Computed values

## InGaAsSb (P3m1)
optB86b-vdW results
calculated band-gap energy: 0.00 eV

## ScAlP2 (R3m)
PBEsol results
remark: doubtful: it includes the strain energy of another functional's geometry
ΔE$_f$: -0.68 eV per atom

## tin dioxide (#137)
r2SCANh results
calculated band-gap energy: 2.28 eV
measured: SnO2 (rutile, P42/mnm): band gap 3.54 eV (298 K, direct)

## thorianite (thorium dioxide), applied [001]–[110] shear of +5.4%
HSEsol results
calculated minimum direct energy gap: 6.131 eV
measured: unstrained ThO2 (Fm-3m): band gap 5.75 eV